DFT results

monoclinic AgKO₂ in C2/c
functional: r2SCAN
theoretical minimum direct band gap: 1.830 eV